- C$_{8}$H$_{4}$FNO$_{2}$ [P2$_{1}$/c]: r²SCAN+rVV10 field gradient Vzz (N) -6.71 ×10²¹ V/m², field gradient's asymmetry (N) 0.34, quadrupole coupling size (N) 3.31 MHz, highest NQR line (N) 2.77 MHz, field gradient Vzz (F) 27.7 ×10²¹ V/m², field gradient's asymmetry (F) 0.16
- Y$_{6}$BiP$_{2}$S$_{3}$ [C2/m]: r2SCAN meta-GGA field gradient Vzz (Bi) -3.45 ×10²¹ V/m², field gradient's asymmetry (Bi) 0.16, quadrupole coupling size (Bi) 35.2 MHz, highest NQR line (Bi) 5.85 MHz, field gradient Vzz (P) 0.74 ×10²¹ V/m², field gradient's asymmetry (P) 0.26
- LaCu4P2 [R-3m]: r2SCAN meta-GGA field gradient Vzz (La) -2.52 ×10²¹ V/m², field gradient's asymmetry (La) 0.00, quadrupole coupling size (La) 12.6 MHz, highest NQR line (La) 2.69 MHz, field gradient Vzz (P) 0.08 ×10²¹ V/m², field gradient's asymmetry (P) 0.00
- VMo$_{2}$Mn$_{5}$B$_{2}$ [P4/mbm]: r2SCAN meta-GGA field gradient Vzz (V) -1.77 ×10²¹ V/m², field gradient's asymmetry (V) 0.00, quadrupole coupling size (V) 2.23 MHz, highest NQR line (V) 0.477 MHz, field gradient Vzz (Mo) -3.60 ×10²¹ V/m², field gradient's asymmetry (Mo) 0.85
- La3Co2Ni7 [R-3m]: r2SCAN meta-GGA field gradient Vzz (Co) -1.06 ×10²¹ V/m², field gradient's asymmetry (Co) 0.00, quadrupole coupling size (Co) 10.8 MHz, highest NQR line (Co) 2.32 MHz
- Sc$_{2}$Co$_{2}$CuZn$_{5}$ [P4/mbm]: r2SCAN meta-GGA field gradient Vzz (Sc) -4.30 ×10²¹ V/m², field gradient's asymmetry (Sc) 0.42, quadrupole coupling size (Sc) 22.9 MHz, highest NQR line (Sc) 4.81 MHz, field gradient Vzz (Co) 2.83 ×10²¹ V/m², field gradient's asymmetry (Co) 0.04
- Rb$_{2}$HfSb$_{2}$O$_{6}$ [C2/m]: r²SCAN+rVV10 field gradient Vzz (Rb) 5.80 ×10²¹ V/m², field gradient's asymmetry (Rb) 0.02, quadrupole coupling size (Rb) 18.7 MHz, highest NQR line (Rb) 9.36 MHz, field gradient Vzz (Hf) 5.38 ×10²¹ V/m², field gradient's asymmetry (Hf) 0.09
- Na$_{4}$SrGe$_{2}$Se$_{6}$ [C2]: r²SCAN+rVV10 field gradient Vzz (Sr) -1.69 ×10²¹ V/m², field gradient's asymmetry (Sr) 0.04, quadrupole coupling size (Sr) 12.4 MHz, highest NQR line (Sr) 2.07 MHz, field gradient Vzz (Ge) -5.37 ×10²¹ V/m², field gradient's asymmetry (Ge) 0.12